First-principles data

HSE06-D3(BJ)//r²SCAN+rVV10 run on surface product of Ru(tmm)(CO)₃ + O-H* → O-Ru(CO)₃(tmm·H)* on a-SiO₂ with 4.1 OH sites per square nanometer, H2 adsorbed, surface cell area 1.45 nm² (remark: not checked against measurements; one patch of a glass that a learned potential made; the slab has a lower form) finished: energy of molecular adsorption, with negative values meaning bound = -0.11 eV